{"compound": "W(110) in contact with HfO₂(1̄11) (baddeleyite structure)", "method": "r2SCAN+rVV10 with HSE06 band edges", "electron barrier [eV]": 1.85}
{"compound": "Y₃Si₅/BeTe(110) Schottky contact", "method": "r2SCAN with HSE06 band edges", "remark": "this method failed a lab check: a barrier's change between two contacts on one III–V crystal; this method failed a lab check: a barrier's change between two nitrides or other such compounds on Si or Ge", "electron barrier [eV]": 1.86, "hole barrier [eV]": 0.55}